Calculated properties

[RPBE] Pd diffusion along the Σ5 (210)[001] symmetric tilt grain boundary in fcc Ir (remark: the same calculation in r2SCAN missed its lab check): Q ∥ [001] (incl. any defect formation) = 2.89 eV, Q ∥ [1-20] (incl. any defect formation) = 3.04 eV, activation energy difference relative to bulk diffusion, along the easiest direction = -1.02 eV, segregation-corrected activation energy difference, Qgb + E_seg − Q_bulk (easiest direction) = -1.59 eV
[RPBE//r2SCAN+rVV10] H/GaN(000-1), reaction GaCl3(g) + H* → GaCl2* + HCl(g) (exchange with a surface group; the molecule's Cl atom bonds to the surface group's H atom, and the rest of the molecule stays on the surface) at a surface N atom, H on three top atoms in four, 1.05 nm² cell (remark: not checked against measurements): reaction energy from separated reactants to separated products = 0.42 eV
[HISS] silicon vacancy (V_Si) in the vicinity of the Si(001)-Si4O5N2 interface, 1.0 Å into the Si from interface 1, at a site bonded to 1 O + 3 Si, Fermi level at the VBM of Si, against Si (remark: one site in one model; its rebonding leaves an atom further out short of a bond; not checked against measurements): ΔEf, charge state +2 = 3.01 eV
[LDA] Ba,W-codoped polar orthorhombic Hf0.5Zr0.5O2 (Pca2₁) with 3.12% Ba and 3.12% W on the cation sites, stress-free, one quasi-random Hf15Zr15BaWO64 cell, uniform polarization reversal with oxygen crossing the cation planes, through Pbcm (remark: the same calculation in r2SCAN+rVV10 missed its lab check; real films switch at far lower fields): homogeneous-switching coercive field from the path's steepest slope, forward = 15.7 MV/cm, intrinsic Ec from the steepest slope of the path (backward) = 18.8 MV/cm
[transition-state theory on r2SCAN+rVV10] β-phase Si3N4 (0001) surface functionalized with NH2 at 6.0 groups/nm² and NH at 6.0 groups/nm², etch step (*N)SnF3 + HCl(g) → *NH + SnClF3(g) (HCl breaking the last Sn-N back bond; once the site has reacted with 2 HF; Sn in place of the reacting Si atom; the site also has a dative bond to *NH; the site also has a dative bond to *NH2), 1.50 nm² cell (remark: this method missed its lab check on barriers; a higher saddle may lie on the way; a proton is already shared or passed in the adsorbed state; the products lie above the transition state; the saddle covers only a later part of the step): log10(k/s⁻¹) for barrier crossing from the adsorbed state at 25 °C = -8.3, log10(k/s⁻¹) for barrier crossing from the adsorbed state at 250 °C = 0.8, log10(k/s⁻¹) for barrier crossing from the adsorbed state at 600 °C = 5.6
[PBEsol on HSE06 geometries] 4H-SiC (space group P6_3mc), B_Si-Sc_Si complex, 4H polytype, charge -1, spin 1/2, on the hexagonal site of Si and the quasi-cubic site of Si, about Cs symmetry, nucleus: B with 4 C at 1.69 to 1.82 Å, part of the defect, 1.69 Å from the atom with the most spin: isotropic hyperfine parameter a for ¹¹B = -14.1 MHz, b(¹¹B) (A∥ = a + 2b) = 1.18 MHz, ¹¹B nuclear quadrupole coupling eQV_zz/h = -0.40 MHz, Voronoi spin population of the atom = 0.006 electrons
[r2SCAN on HSE06 geometries] HfZrO4 (space group Pc), Sb_Hf center, polar orthorhombic phase, Hf and Zr in alternate (001) planes, charge 0, spin 1/2, about C1 symmetry, nucleus: Hf with 7 O at 2.06 to 2.26 Å, 3.69 Å from the atom with the most spin (remark: this charge is never the stable one; the isotropic part lacks core polarization): isotropic component of the ¹⁷⁷Hf hyperfine tensor = 3.74 MHz, axial part (A∥ − A_iso)/2 of the ¹⁷⁷Hf hyperfine tensor = 0.61 MHz
[HSE] N vacancy in the interfacial region of pseudomorphic Al0.5Ga0.5N on GaN(0001), 0.9 Å into the GaN from interface 2, the N face, (000-1), of GaN against Al0.5Ga0.5N, at a site bonded to 1 Al + 3 Ga (remark: one site in one model; shallow levels aren't counted): equilibrium charge state with EF = E_VBM of GaN = 3 e, most stable defect charge when the Fermi energy is at the bottom of the GaN conduction band = 0.00 e
[r2SCAN+rVV10//rev-vdW-DF2] atomic Cl adsorbed on Al/Cu-terminated η2-CuAl(001) (axes b < c < a) (remark: the same calculation in rev-vdW-DF2 missed its lab check): adsorption energy ΔE_ads (exothermic negative) = -4.11 eV, formation energy with HCl(g) and H2(g) as reference states = -1.84 eV
[RPBE//r2SCAN+rVV10] Ge(100) 2×1 with both atoms of every dimer bearing one Br, etch step (*Ge)2GeBr2 + Br(g) → (*Ge)GeBr3 + *Ge• (Br• breaking the Ge-Ge back bond; once the site has reacted with 1 Br2), 1.28 nm² cell (remark: not checked against measurements; includes the strain of a crowded layer; one ligand starts as a bridge to another atom; other bonds change too; without the halogen atom's spin-orbit coupling): E(product) − E(separated reactants) = 0.05 eV, product energy relative to the isolated reactants, at the most favourable site found = -0.69 eV
[LAK on r2SCAN geometries] amorphous In-Ga-Zn oxide (In:Ga:Zn = 5:1:6), O atom (bonded to 1 Ga and 2 Zn at 1.82 to 1.94 Å), defect-free, quenched sample 6 (remark: such values missed their lab check; a learned potential made the glass): electric quadrupole coupling constant C_Q of the O-17 nucleus = 2.81 MHz
[HSE06 on r2SCAN geometries] amorphous InGaZnO_x (In/Ga/Zn molar ratio 4/2/3), nearest metal to an H on metal at an O vacancy holding one H (charge -1; with two electrons trapped on metals) (remark: such values missed their lab check; a learned potential made the glass; some sites may ionize in a larger cell; some sites include a lasting rearrangement of the glass; most sites are probably less stable than at charge +1): ⁷¹Ga nuclear quadrupole coupling constant C_Q (mean absolute value, 8 sites with Ga in that position) = 23.0 MHz, minimum absolute ⁷¹Ga quadrupolar coupling constant C_Q among 8 sites where that atom is Ga = 15.9 MHz, magnitude of the strongest ⁷¹Ga NMR quadrupolar coupling C_Q among 8 such Ga sites = 31.1 MHz, 1σ dispersion of the absolute quadrupole coupling constant C_Q of gallium-71 over 8 sites occupied by gallium = 5.7 MHz
[r²SCAN] RuSi (space group Pm-3m), in shear on (110) along [1-10], other stresses relaxed (remark: past the first instability in r2SCAN): ΔV/V0 at shear strain γ = 14% = 1.1 %, ΔV/V0 at shear strain γ = 15.9% = 1.3 %, ΔV/V0 at shear strain γ = 17.5% = 1.6 %, ΔV/V0 at shear strain γ = 19.2% = 1.8 %, ΔV/V0 at shear strain γ = 21% = 2.1 %
[r²SCAN] alpha-quartz SiO2 (space group P3221), Zr on Si's site next to interstitial O, net spin 2 μB at charge +2 and 1 μB at charge +1 (remark: it has rearranged away from the named sites): ΔQ (+2/+1) = 7.99 amu^½ Å, largest atomic displacement between the +2 and +1 charge states = 1.07 Å
[r²SCAN] MoC(10-10) surface (space group P-6m2), WC-type structure, 17.7 Å slab, relaxed in the 1×1 cell, cut between atomic planes 1.68 Å apart, with C outermost on one side and Mo on the other, on the side cut with Mo outermost, for the Mo atom 0.39 Å below the outermost atom: outward displacement from the ideal bulk position = -0.38 Å, in-plane displacement from the bulk position = 1.41 Å, Bader charge = 1.20 e, shortest Mo-C interatomic distance = 2.063 Å
[r2SCAN+rVV10 with HSE06 band edges + a polaron self-interaction correction] Ge4Se3S (space group P-1), N_S center, an ordered alloy (remark: may be too deep; this method missed its lab check): transition level ε(0/-) measured from the VBM = 0.17 eV, transition level ε(0/-) measured down from the CBM = 1.28 eV
[r²SCAN] non-crystalline In2O3, O atom (bonded to 4 In; 2.72 Å from the defect) at interstitial H (charge -1; as a hydroxyl; nearest metals In at 2.4 Å, In at 2.6 Å, In at 2.6 Å, In at 2.9 Å and In at 2.9 Å) (remark: not checked against measurements; a learned potential made the glass; it may ionize in a larger cell; metals trap two of the electrons, and in HSE06 such forms are almost never as stable as charge +1; includes a lasting rearrangement of the glass; without the cell's charged background, about 0.2 eV higher per unit of positive charge; with the core hole its sign may differ): ΔEB(O 1s, initial state) with respect to the pristine-film O average = 0.29 eV, initial-state O 1s core-level shift (CLS) from the same atom's binding energy in the pristine structure = 0.07 eV
[r2SCAN ΔSCF on r2SCAN+rVV10 geometries] clean (110) surface of GaAs, surface As atom (bonded to 3 Ga, and to Ti of the adsorbate; 0.4 Å below the adsorbate-free surface's top heavy atom) beside intact adsorbed TiCl4, coverage 0.74 per nm² (remark: its lab check passed, but had no case like this): binding energy offset of the arsenic 3d5/2 photoemission peak from the substrate's own peak = 0.15 eV, As 3d5/2 BE shift from the substrate line (initial-state part only) = 0.02 eV, As 3d5/2 XPS shift due to final-state effects, measured from the substrate's own peak = 0.13 eV
[HSE06-D3(BJ)//r2SCAN+rVV10 with a ωB97M-V cluster correction] Si0.5Ge0.5(100)-(2×1):Cl (one Cl per dimer atom), etch step (*GeCl)(*Si)2SiCl + HCl(g) → (*GeCl)(*Si)SiCl2 + *SiH (HCl breaking the Si-Si back bond), at the Si that starts bonded to Cl at 2.05, Si at 2.34, Si at 2.36 and Ge at 2.47 Å, whose 2.36 Å bond breaks, 1.22 nm² cell (remark: r2SCAN+rVV10 missed its lab check on barriers; one random arrangement of the alloy): E_act (adsorbed reactants → TS) = 1.82 eV, transition-state energy minus the sum of the isolated reactant energies = 1.66 eV, reverse barrier height = 1.77 eV, overall reaction barrier, taken as the greatest climb from any state to one after it = 1.82 eV
[r²SCAN] C on O's site with added H near the interface of amorphous SiO2 on amorphous InGaZnO4 (model 2), 3.4 Å into the amorphous InGaZnO4 from interface 2 (remark: one site in one model; includes a wider rearrangement of the stack; an unsure charge correction; its depth differs with its charge; the passivant doesn't stay bonded at the defect; not checked against measurements): binding energy relative to interstitial H 5.0 Å into amorphous InGaZnO4, bound positive, Fermi level at the amorphous InGaZnO4 valence band edge = 0.04 eV, binding energy (positive if bound) relative to interstitial H 5.0 Å into the amorphous InGaZnO4, Fermi level at mid-gap of amorphous InGaZnO4 = 0.04 eV
[LAK on r2SCAN geometries] amorphous Ga-Zn mixed oxide with a molar Ga-to-Zn ratio of 2:1, O atom (bonded to 1 Ga and 3 Zn at 1.92 to 2.12 Å), defect-free, quenched sample 5 (remark: such values missed their lab check; a learned potential made the glass): electric quadrupole coupling constant C_Q of the O-17 nucleus = -1.32 MHz
[transition-state theory on r2SCAN+rVV10] a single Co adatom on bare rutile TiO2(110) (remark: this method missed its lab check on barriers; the adatom is metastable, as it's lower once it enters or rearranges the surface; may depend on the cell and k-mesh; depends on the slab's thickness): surface-diffusion hop rate per path, second-lowest-barrier direction, 25 °C = 4.5e-10 s⁻¹, surface-diffusion hop rate per path, second-lowest-barrier direction, 100 °C = 1.3e-05 s⁻¹, surface-diffusion hop rate per path, second-lowest-barrier direction, 250 °C = 1.7 s⁻¹, surface-diffusion hop rate per path, second-lowest-barrier direction, 400 °C = 1200 s⁻¹
[G0W0@ωB97X-D3(BJ)//ωB97X-D3(BJ)] gaseous SbH2Me, name: dihydrido(methyl)antimony (remark: not checked against measurements): ionization energy of occupied level 2, counted from the highest, degenerate levels grouped = 11.4 eV, ionization energy of occupied level 3, counted from the highest, degenerate levels grouped = 11.9 eV, ionization energy of occupied level 4, counted from the highest, degenerate levels grouped = 14.5 eV, ionization energy of occupied level 5, counted from the highest, degenerate levels grouped = 17.9 eV, ionization energy of occupied level 6, counted from the highest, degenerate levels grouped = 22.6 eV
[HISS] V_O with added N near the a-Hf0.5Zr0.5O2/a-SiO2 interface, 1.2 Å into the amorphous Hf0.5Zr0.5O2 from interface 1 (remark: one site in one model; the defect moves or rebonds away from this site; includes a wider rearrangement of the stack; not checked against measurements): binding energy of N relative to a free N atom (positive if bound), charge state +1 before and after binding = 3.82 eV